Computed values

Compound; Symmetry; Case; Functional; Remark; Energy of formation [eV]
Pt2NiCu2Al7; Cm; neutral Cu vacancy (next to 5 Al and 3 Ni), 36-atom cell, from the pure elements; optPBE-vdW; doubtful: it includes the strain energy of another functional's geometry; 0.2